Simulation summary

With DFT-LDA, we obtain for the lithium silver silicide LiAg<sub>2</sub>Si (Fm-3m, No. 225) an average volume per atom of 14.2 Å^3/atom. With GFN1-xTB (tight binding), we obtain for Ge-I a Hill-averaged Poisson ratio of 0.297, a speed of sound (longitudinal, polycrystalline) of 4.778 km/s, a S-wave velocity of the polycrystalline material of 2.568 km/s and a Debye temperature (elastic) of 294.4 K. In experiments on it, the Poisson's ratio is 0.26 (296 K), the longitudinal speed of sound is 5400 m/s, or 5.4 km/s, the transverse speed of sound is 3.18 km/s (298 K, quasi-isotropic) and the Debye temperature is 362 K. Calculations on L12 In<sub>3</sub>Y (-3% biaxial strain in the (001) plane) with DFT (PBEsol) (remark: doubtful) yield an average Fermi velocity of 6.763 10⁵ m/s. With DFT (PBEsol), we obtain for VSe (P63/mmc) (on the lattice of NiSe) (remark: without LO-TO splitting) a top zone-centre optical mode of 306 cm^-1. Calculations on the Cu-Sn compound Cu<sub>3</sub>Sn (Pm-3m, No. 221) with PET-OMAD-S (machine-learned potential) yield a formation enthalpy of 0.01 eV per atom. When Cu3Sn (ε) is measured, the formation enthalpy is -30 kJ/mol, or -0.0777 eV/atom. With GFN1-xTB (tight binding), we obtain for BN (F-43m) (at 2 GPa) a directionally averaged hole effective mass (harmonic mean) of 0.742 m_e. Calculations on the Pt-In compound Pt<sub>2</sub>In<sub>3</sub> (P-3m1, No. 164) with DFT (r2SCAN) yield a density of electronic states g(E) within roughly 0.2 eV on either side of the Fermi level of 0.215 states/eV per atom, an unscreened plasma energy averaged over polarisation directions of 5.394 eV, a Drude plasma frequency for light polarized in the basal plane of 5.897 eV, a free-carrier plasma energy in the c direction of 4.209 eV, a ⟨ρλ⟩ (orientational average) of 18.56 10⁻¹⁶ Ω m² and a basal-plane ρλ of 15.76 10⁻¹⁶ Ω m². With PET-OMAD-S (machine-learned potential), we obtain for the zirconium platinum silicide ZrPtSi (F-43m, No. 216) a Hill-averaged shear modulus G<sub>H</sub> of 58.74 GPa, a Young's modulus (Voigt–Reuss–Hill average) of 156.4 GPa, an elastic constant C<sub>11</sub> of 218.5 GPa, an elastic constant C<sub>12</sub> of 122.3 GPa, an elastic constant C<sub>44</sub> of 67.18 GPa and a Hill-averaged Poisson ratio of 0.331.